When NH2NH adsorbed on Ru(0001) precovered with 0.6 cymene per nm² (1.59 nm² cell, cymene: p-cymene) is calculated with rev-vdW-DF2 (remark: this method missed its lab check on clean surfaces), the ΔE_f [NH3(g)/H2(g) reference] is 0.21 eV.